Computed values

According to DFT (r2SCAN), Mg6Pd3Sn(110) [Cmmm] has an E_surf of 0.93 J m-2.